Simulation summary

zirconium tritelluride (ZrTe₃) (space group P2₁/m, #11), isolated sheet, 3L by r2SCAN+D3(BJ) (remark: doubtful) -> cleaving energy 0.3 J m⁻²
W2Mo3S6Se4 (space group Cm), sheet, 1 layer by r2SCAN+D3(BJ) -> cleaving energy 0.4 J m⁻²
Al1 In1 S3 (space group C2/m, #12), isolated sheet, 1 monolayer by r2SCAN+D3(BJ) -> cleaving energy 0.3 J m⁻²
Br6 In1 Rh1 (space group C2, #5), isolated sheet, 2L by r2SCAN+D3(BJ) -> cleaving energy 0.2 J m⁻²